With HSE06, we obtain for Cd2 Cs2 Pb1 Se4 in C2/m, No. 12 a computed electronic band gap of 2.24 eV.